Nb on Zn's site in zinc-blende ZnS in F-43m was studied in r2SCAN meta-GGA, where its distance from the Nb atom to its nearest neighbour, S (charge +2) equals 2.37 Å, its displacement of the Nb atom from the lattice site (charge +2) equals 0.05 Å, its distance from the Nb atom to its nearest neighbour, S (charge +1) equals 2.41 Å, its displacement of the Nb atom from the lattice site (charge +1) equals 0.05 Å, its distance from the Nb atom to its nearest neighbour, S (charge 0) equals 2.43 Å and its displacement of the Nb atom from the lattice site (charge 0) equals 0.27 Å.